DFT results

At the r²SCAN+rVV10 level, Y2Ni4ZnAs3 (C222) shows an electronic DOS in a window of about ±0.4 eV centered on the Fermi energy of 0.537 states/eV per atom.
According to PBEsol+D3, the neutral V_P defect (site 2 of 3) in Ga6Al2P3As5 (Pm) (32-atom cell, from the pure elements) (remark: doubtful: it includes the strain energy of another functional's geometry) has an energy of formation of 3.4 eV.